Calculated properties

HISS gives an O vacancy with added 2 F near the interface of amorphous Al2O3 on monolayer WSe2 (1.7 Å into the amorphous Al2O3 from interface 1) (remark: one site in one model; a lower structure may be missing; not checked against measurements) a binding energy (positive if bound) relative to 2 free F atoms (Fermi level at the VBM of monolayer WSe2) of 10.91 eV.